First-principles data

Crystal  Case  Theory  Remark  out-of-plane electric field Ez inside the film (negative if antiparallel to P) [MV/cm]
shorted metal-ferroelectric-metal structure of Pca2_1 ZrO2(001) with C-terminated TaC(111) as top and bottom electrodes  8 cation planes thick, rock-salt TaC strained to fit the film, abrupt single-domain model, polarization counted from cubic fluorite  LDA on r²SCAN+rVV10 geometries  not checked against measurements; an electrode reconstructed  0.1
a shorted capacitor of tetragonal (P4mm) PbTiO3 (001) between Ir(001) electrodes  17 cation planes thick, ending in TiO2, fcc Ir strained to fit the film, abrupt single-domain model  TASK on r²SCAN+rVV10 geometries  not checked against measurements; carriers spilled into the film in r2SCAN+rVV10, so barriers and fields reflect a pinned band edge, not the interface  -3.3
RhAl(001)/PbTiO3(001)/RhAl(001) capacitor (P4mm film, Rh-terminated electrodes) under short-circuit boundary conditions  17 cation planes thick, ending in TiO2, CsCl-type RhAl strained to fit the film, abrupt single-domain model  LDA on r²SCAN+rVV10 geometries  not checked against measurements; the electrode is strained by up to 7.8%; carriers spilled into the film in r2SCAN+rVV10, so barriers and fields reflect a pinned band edge, not the interface  -2.8
a shorted capacitor of tetragonal (P4mm) BaTiO3 (001) between Pt(001) electrodes  17 cation planes thick, ending in TiO2, at -2% biaxial strain, fcc Pt strained to fit the film, abrupt single-domain model  RPBE on r²SCAN+rVV10 geometries  not checked against measurements; sensitive to the k-mesh; carriers spilled into the film in r2SCAN+rVV10, so barriers and fields reflect a pinned band edge, not the interface  -2.1